BaMg4Ge2Si [P4/mmm] | r2SCAN (remark: without LO-TO splitting) | maximum zone-center phonon frequency (no LO-TO splitting) 313 cm-1